Simulation summary

With r2SCAN, we obtain for a (111)-oriented surface of cubic NiGa (space group Pm-3m) (slab thickness 16.6 Å, stepped cleavage surface, lateral cell dimensions 4.07 × 7.05 Å, Ga at depth 0.37 Å from the uppermost atom) a Bader charge of 0.26 e and a shortest gallium-nickel distance of 2.372 angstrom.